DFT results

We ran DD-RSH-CAM on manganese incorporated on the magnesium sublattice in rutile MgF$_2$ (remark: this method missed its lab check) and found that its lower end of the stable charge-state range is -1 e.